{"compound": "OH-terminated amorphous HfO₂ (6.7 OH nm⁻²)", "system": "reaction [C2H2N3]* + HfCp(NMe2)3 → NMe2* + [C2H2N3]Hf(C5H5)(NMe2)2* (HfCp(NMe2)3 = (cyclopentadienyl)tris(dimethylamido)hafnium) at a full inhibitor layer of 1,2,4-triazole (bound by triazole + OH* → C2H2N3* + H2O; 4.2 per nm²), lateral cell area 1.19 nm², under 10 Pa of gas", "method": "transition-state theory on rev-vdW-DF2//r²SCAN+rVV10", "remark": "not checked against measurements; an unconfirmed saddle; one patch of a glass that a learned potential made; with estimated vibrations", "activation energy for reaction out of the adsorbed state from the Arrhenius equation at 250 °C [eV]": 2.05, "log k (base 10, k in s⁻¹) for the surface reaction from the adsorbed state at 250 °C": -6.6, "log10 of the reverse rate constant in s⁻¹ at 250 °C": -2.1, "log10 of the gross forward rate per site in s⁻¹ at 250 °C, not corrected for the reverse reaction": -19.7}
{"compound": "OH-terminated amorphous SiO₂ (4.1 OH nm⁻²)", "system": "reaction O-H* + Ru(EtCp)2 → O-Ru(EtCp)* + EtCpH (Ru(EtCp)2 = bis(ethylcyclopentadienyl)ruthenium) at a full inhibitor layer of (dimethylamino)dimethyl(3,3,3-trifluoropropyl)silane (bound by SiMe2(C2H4CF3)(NMe2) + H* → SiC5H10F3* + C2H7N; 2.1 per nm²), lateral cell area 1.45 nm², under 10 Pa of gas", "method": "transition-state theory on ωB97M-V//r²SCAN+rVV10", "remark": "not checked against measurements; an unconfirmed saddle; one patch of a glass that a learned potential made; the slab has a lower form; with estimated vibrations", "activation energy for reaction out of the adsorbed state from the Arrhenius equation at 250 °C [eV]": 3.04, "log k (base 10, k in s⁻¹) for the surface reaction from the adsorbed state at 250 °C": -18.2, "log10 of the reverse rate constant in s⁻¹ at 250 °C": 5.5, "log10 of the reactive sticking coefficient at 250 °C": -28.5}
{"compound": "bare W(110)", "system": "reaction HfCp(NMe2)3 → C11H22HfN3* + H* (by C-H scission; HfCp(NMe2)3 = (cyclopentadienyl)tris(dimethylamido)hafnium) at a full inhibitor layer of (dimethylamino)dimethyl(octyl)silane (bound by SiMe2(nOct)(NMe2) → SiC11H26N* + CH3*; 1.3 per nm²), 1.48 nm² cell, gas at 10 Pa", "method": "transition-state theory on optB88-vdW//r²SCAN+rVV10", "remark": "not checked against measurements; an unconfirmed saddle; with estimated vibrations", "activation energy for reaction out of the adsorbed state from the Arrhenius equation at 250 °C [eV]": 1.03, "log k (base 10, k in s⁻¹) for the surface reaction from the adsorbed state at 250 °C": -1.7, "log10 of the reverse rate constant in s⁻¹ at 250 °C": 8.8, "log10 of the reactive sticking coefficient at 250 °C": -10.2}
{"compound": "Si(100)-(2×1):OH,H (one pair per dimer, OH confined to one side of the dimer row)", "system": "reaction O-H* + RuCp2 → O-Ru(C5H5)* + CpH (RuCp2 = bis(cyclopentadienyl)ruthenium), lateral cell area 1.18 nm², under 10 Pa of gas", "method": "transition-state theory on HSE06-D3(BJ)//r²SCAN+rVV10", "remark": "r2SCAN+rVV10 missed its lab check on sticking probabilities; with estimated vibrations", "activation energy for reaction out of the adsorbed state from the Arrhenius equation at 250 °C [eV]": 2.25, "log k (base 10, k in s⁻¹) for the surface reaction from the adsorbed state at 250 °C": -9.3, "log10 of the reverse rate constant in s⁻¹ at 250 °C": 5.1, "log10 of the reactive sticking coefficient at 250 °C": -18.6}
{"compound": "bare (0001) face of ruthenium", "system": "reaction Ru(EtCp)2 → C14H17Ru* + H* (by C-H scission; Ru(EtCp)2 = bis(ethylcyclopentadienyl)ruthenium) at a full inhibitor layer of 1-hexene (bound by BuCHCH2 → C6H11* + ½ H2; 4.4 per nm²), less one molecule per cell,, lateral cell area 1.57 nm², under 10 Pa of gas", "method": "transition-state theory on optB88-vdW//r²SCAN+rVV10", "remark": "not checked against measurements; an unconfirmed saddle; with estimated vibrations", "activation energy for reaction out of the adsorbed state from the Arrhenius equation at 250 °C [eV]": 0.58, "log k (base 10, k in s⁻¹) for the surface reaction from the adsorbed state at 250 °C": 7.3, "log10 of the reverse rate constant in s⁻¹ at 250 °C": 8.0, "log10 of the reactive sticking coefficient at 250 °C": -0.2}
{"compound": "bare TiN(100)", "system": "reaction [C2H4S2]H* + Ru(EtCp)2 → [C2H4S2]Ru(EtCp)* + EtCpH (Ru(EtCp)2 = bis(ethylcyclopentadienyl)ruthenium) at a full inhibitor layer of 1,2-ethanedithiol (bound by ethanedithiol → C2H5S2* + ½ H2; 3.4 per nm²), 1.78 nm² cell, gas at 10 Pa", "method": "transition-state theory on optB88-vdW//r²SCAN+rVV10", "remark": "not checked against measurements; an unconfirmed saddle; other bonds change too; the reference layer relaxed to a lower form; with estimated vibrations", "activation energy for reaction out of the adsorbed state from the Arrhenius equation at 250 °C [eV]": 2.32, "log k (base 10, k in s⁻¹) for the surface reaction from the adsorbed state at 250 °C": -8.9, "log10 of the reverse rate constant in s⁻¹ at 250 °C": 1.7, "log10 of the reactive sticking coefficient at 250 °C": -17.9}
{"compound": "bare Cu(111)", "system": "reaction [C2H4S2]H* + HfCl4 → [C2H4S2]HfCl3* + HCl at a full inhibitor layer of 1,2-ethanedithiol (bound by ethanedithiol → C2H5S2* + ½ H2; 6.1 per nm²), less one molecule per cell,, 1.48 nm² cell, gas at 10 Pa", "method": "transition-state theory on rev-vdW-DF2//r²SCAN+rVV10", "remark": "not checked against measurements; from a constrained structure, not a true saddle; the products lie above the transition state; the reference layer relaxed to a lower form; with estimated vibrations", "activation energy for reaction out of the adsorbed state from the Arrhenius equation at 250 °C [eV]": 0.90, "log k (base 10, k in s⁻¹) for the surface reaction from the adsorbed state at 250 °C": 4.4, "log10 of the reactive sticking coefficient at 250 °C": -4.7}